Computed values

palladium cluster (n = 6) on a bare TiN(100) substrate, lowest-energy geometry found, no chemical reaction with the support
functional: r²SCAN+rVV10
remark: this method missed its lab check; a larger cell may hold a lower, longer shape; the program warned about an electronic state
binding energy per atom against isolated adatoms (positive if bound): 0.75 eV
energy to detach one atom as an isolated adatom: 0.73 eV

cluster of 3 Mo atoms on the 2×1-reconstructed Si(100) surface with one H adsorbed on each dimer atom, most stable structure found, including reactions with the surface
functional: rev-vdW-DF2
remark: the same calculation in r2SCAN+rVV10 missed its lab check; an atom lies within the surface; includes the cost of raising sunken adatoms to the surface; it reacts with the surface, and a lower structure may well be missing
binding energy per atom against isolated adatoms (positive if bound): 1.30 eV

a 2-atom Ir cluster on α-cristobalite SiO2(101) with 4.9 single silanols per nm², lowest form found, unreacted with the surface
functional: HSE06+D3(BJ)//r²SCAN+rVV10
remark: the same calculation in r2SCAN+rVV10 missed its lab check; may include a change of the surface itself; rests on an intact structure that is metastable against reacting with the surface
binding energy per atom against isolated adatoms (positive if bound): 1.43 eV
energy to detach one atom as an isolated adatom: 2.85 eV

2-atom In cluster on hydroxylated α-Al2O3(0001), with 15.3 bridging OH per nm², lowest-energy geometry found, no chemical reaction with the support
functional: DFT (PBEsol)
remark: the same calculation in r2SCAN+rVV10 missed its lab check
binding energy per atom against isolated adatoms (positive if bound): 0.35 eV
energy to detach one atom as an isolated adatom: 0.70 eV
binding energy per atom against free atoms (positive if bound): 1.22 eV